{"compound": "rubidium lithium hafnium sulfide RbLiHfS3", "space_group": "No. 63", "system": "at T = 300 K", "method": "DFT (r2SCAN)", "phononic part of the thermal conductivity [W m-1 K-1]": 2.7, "isotopically pure κph [W m-1 K-1]": 2.7, "phonon thermal conductivity for a grain size of 100 nm [W m-1 K-1]": 2.0, "lattice contribution to the thermal diffusivity [mm²/s]": 1.7, "volumetric heat capacity at constant volume [MJ/(m³ K)]": 1.62, "mode-heat-capacity-weighted average anharmonic linewidth as a percentage of frequency": 2.8}
{"compound": "BiMgIO6", "space_group": "No. 149", "system": "at T = 600 K", "method": "DFT (r2SCAN)", "phononic part of the thermal conductivity [W m-1 K-1]": 2.6, "isotopically pure κph [W m-1 K-1]": 2.6, "phonon thermal conductivity for a grain size of 100 nm [W m-1 K-1]": 2.2, "lattice contribution to the thermal diffusivity [mm²/s]": 0.89, "volumetric heat capacity at constant volume [MJ/(m³ K)]": 2.94, "mode-heat-capacity-weighted average anharmonic linewidth as a percentage of frequency": 3.4}